Computed values

BC6 in R-3m by DFT (r2SCAN) → magnetization M 0.00 μB per atom